Calculated properties

formula; space group; case; theory; remark; result
tetragonal Na2PbSiSe4; I-42m, No. 121; -; WC; doubtful; CBM effective mass 0.55 m_0
trigonal RhAgNiAl5 intermetallic; P3m1, No. 156; at a pressure of 2 GPa; PBEsol; -; N(E) within ~0.2 eV of EF 0.228 states/eV per atom
orthorhombic PF3; Ama2, No. 40; -; r²SCAN+D3(BJ); doubtful: two programs disagree under rev-vdW-DF2; mean atomic volume 16.3 A^3/atom
cubic Fe2CoGe (iron cobalt germanide); F-43m, No. 216; (110) in-plane biaxial strain of +2%, no out-of-plane cell relaxation; WC; -; "N(E) within ~0.2 eV of EF 0.521 states/eV per atom; mean magnitude of the group velocity on the Fermi surface 3.605 10⁵ m/s; spin polarisation near the Fermi level 19.62 %; highest spin moment of any atom 2.660 μB"